Within r2SCAN, ScLiS2 (R-3m) is found to have a rms displacement along one axis at 0 K (Li) of 0.108 Å, a rms displacement along one axis at 0 K (Sc) of 0.047 Å and a rms displacement along one axis at 0 K (S) of 0.050 Å.